Simulation summary

HgZnTe2 [P3m1], +0.75% biaxial strain in the (0001) plane
functional: Stillinger-Weber (force field)
E_strain: 0.911 meV atom⁻¹
average in-plane stress (σxx + σyy)/2 (tensile > 0): 0.633 GPa

orthorhombic W3Ge2Si4 [Fmm2]
functional: DFT (r2SCAN)
remark: doubtful
DOS near EF (about ±0.2 eV): 0.086 states/eV per atom

orthorhombic ordered Sc0.75In0.25N [Pmmm], shear strain of +4.5% between the [100] and [010] directions
functional: DFT (PBE)
calculated lowest direct band-gap energy E_dir: 0.585 eV

Li2ClBr [R-3m], +2.25% shear strain between [1-100] and [0001]
functional: PET-OMat-S (machine-learned potential)
E_strain: 0.469 meV atom⁻¹
σ_shear: 0.355 GPa

hexagonal In2GaAlO6 [P-6m2], under 9 GPa
functional: HSE06@PBE
calculated lowest direct band-gap energy E_dir: 3.879 eV

tetragonal aluminum arsenate [I-4]
functional: HSE03
calculated lowest direct band-gap energy E_dir: 6.008 eV

tetragonal ordered Cd0.2Mg0.8O [I-4m2], (001) plane strained biaxially by +1.6%
functional: r2SCAN+rVV10
remark: doubtful
hole effective mass mh* harmonically averaged over directions: 1.632 m_0

wurtzite indium antimonide [P63mc], shear strain of +1.5% between the [0001] and [11-20] directions
functional: PBE+D3(BJ)
min. optical phonon freq. at Γ (imag. as negative): 20.98 cm-1